Calculated properties

double perovskite Sr$_2$CoUO$_6$ | HSE06 | clamped-ion dielectric permittivity ε(∞) 4.16 | refractive index n 2.04 | birefringence 0.013 | below-bandgap Fresnel reflectance 0.117 | electronic polarizability α$_e$ 16.9 Å³ per formula unit
LaInGeS4 (space group P21) | r2SCAN | refractive index for light polarized along the b axis 2.467 | refractive index with the optical electric field at polar angle 57° from the z-axis and azimuthal angle 0° from the x-axis 2.501 | refractive index with the optical electric field at polar angle 33° from the z-axis and azimuthal angle 180° from the x-axis 2.661
orthorhombic strontium plumbate, conduction-band electrons | r2SCAN+SOC (remark: The undoped crystal's own electrons and holes change the coefficient by 10 μV/K or more up to 10¹⁸ per cm³ at 900 K, and the second set's often at heavier doping and lower temperature too. Those values hang on the gap, and on giving electrons and holes the same relaxation time. r2SCAN usually makes a gap too narrow. HSE06 gives these bands a gap of 1.36 eV) | Seebeck coefficient at 600 K and a carrier concentration of 1e+18 cm⁻³ -516 μV/K | Seebeck coefficient at 600 K and a carrier concentration of 1e+19 cm⁻³ -320 μV/K | Seebeck coefficient at 600 K and a carrier concentration of 1e+20 cm⁻³ -142 μV/K
LiErW$_2$O$_8$ (space group P2/c, monoclinic) | r2SCAN | average phonon frequency of the Li atoms 290 1/cm | average phonon frequency of the Er atoms 125 1/cm | average phonon frequency of the W atoms 197 1/cm | average phonon frequency of the O atoms 474 1/cm
AlZrSbO$_6$ (space group P4$_2$nm, tetragonal), hole carriers | HSE06+SOC | Seebeck coefficient at room temperature and a carrier concentration of 1e+18 cm⁻³ 560 μV/K | Seebeck coefficient at room temperature and a carrier concentration of 1e+19 cm⁻³ 363 μV/K | Seebeck coefficient at room temperature and a carrier concentration of 1e+20 cm⁻³ 176 μV/K | Seebeck coefficient at room temperature and a carrier concentration of 1e+21 cm⁻³ 49 μV/K
Ba3MoO6 (space group P21/c) | r2SCAN | wavenumber of the most intense infrared band 318 1/cm | highest infrared intensity among the vibrational modes 1516 km/mol | total infrared intensity 12685 km/mol | maximum polar-mode LO frequency ω$_{LO}$ 668 1/cm
CuNiAuO$_4$ (space group Imma, orthorhombic), evaluated at temperature T = 300 K | r2SCAN+U | third-order anharmonic force in classically sampled thermal configurations as a percent of the harmonic force 18 | Γ$_{4ph}$ as a percentage of Γ$_{total}$ for heat-carrying phonons 5 | percentage of lattice thermal conductivity from wave-like tunnelling 5
BiSbTe$_3$ (space group R3m, rhombohedral) | r2SCAN+rVV10 and r2SCAN | ⟨ħω_LO⟩ 15 meV